Calculations on AsTaO₄ in Pnna with MACE-MPA-0+D3(BJ) (machine-learned potential) yield a volume of 13.5 Å3/atom.